[r2SCAN meta-GGA] MgMnV(PO4)2F2 (P-1), (001) surface, ending in half a plane of MgMn over O: work function φ = 6.42 eV
[r2SCAN meta-GGA] orthorhombic Au3La4Pd(001) (Pmm2), La termination above Au: work function φ = 2.73 eV
[r2SCAN meta-GGA] La3Pd4 (R-3), (10-11) surface, ending in Pd over La and La: work function φ = 2.81 eV
[r2SCAN meta-GGA] tetragonal CoNiSi2Y(101) (I-4m2), half a layer of Y termination above Ni: work function φ = 3.36 eV
[r2SCAN meta-GGA] tetragonal B2CNi2Yb(101) (I4/mmm), Ni termination above B: work function φ = 4.85 eV
[r2SCAN meta-GGA] cubic Ba2EuO6Re(100) (Fm-3m), O termination above 2 Ba: work function φ = 1.87 eV
[r2SCAN meta-GGA] rhombohedral Mg2PtZn3(01-12) (R-3m), 2 Zn termination above Mg: work function φ = 4.20 eV
[r2SCAN meta-GGA] orthorhombic GeNZr3(100) (Cmcm), GeNZr3 termination above GeNZr3: work function φ = 3.23 eV
[r2SCAN meta-GGA] trigonal ordered Ba0.5Ca0.5AuIn(10-10) (P-3m1), AuIn termination above AuIn: work function φ = 3.97 eV
[r2SCAN meta-GGA] Ca5Au2 (C2/c), (001) surface, ending in CaAu over Ca: work function φ = 2.87 eV
[r2SCAN meta-GGA] hexagonal CaMg6Sc(10-11) (P-6m2), 2 Mg termination above 2 Mg and CaMg: work function φ = 3.51 eV
[r2SCAN+rVV10] trigonal Bi2Se(0001) (P-3m1), Bi termination above Bi and Se: work function φ = 4.53 eV
[r2SCAN meta-GGA] tetragonal SbZr2(110) (I4/mmm), half a layer of Zr termination above ZrSb: work function φ = 3.68 eV
[r2SCAN meta-GGA] Sc3Rh3GeAs2 (P-62m), (11-21) surface, ending in RhGe over Sc: work function φ = 4.20 eV
[r2SCAN meta-GGA] tetragonal MgSi2Y2(110) (P4/mbm), half a layer of Mg termination above Y: work function φ = 3.35 eV
[r2SCAN+rVV10] monoclinic CaLa5Te6(001) (C2/m), 3 Te termination above 3 La: work function φ = 5.06 eV